Simulation summary

We ran rVV10 on Pd2GeO6 (C2/m) and found that its effective mass of electrons is 0.92 m_e. When the indium gallium selenide InGaSe2 (Imm2) is calculated with rev-vdW-DF2, the effective mass of electrons is 0.07 m_e. When CuZnCdInS4 (I-4) is calculated with PBEsol, the effective mass of electrons is 0.09 m_e. We ran TM on CaAu2GeS2Se2 (C2) and found that its effective mass of electrons is 0.33 m_e. We ran BEEF-vdW on ZnCdHg4Se2Te4 (C2) and found that its effective mass of electrons is 0.36 m_e. We ran r2SCAN on the rubidium lithium tin chloride RbLiSnCl6 (P312) and found that its effective mass of electrons is 1.11 m_e. We ran PBEsol on InSO3H (P-1) and found that its effective mass of electrons is 0.74 m_e. We ran MS-PBEl on Sn3GeRuP4 (P1) (remark: doubtful) and found that its effective mass of electrons is 0.24 m_e.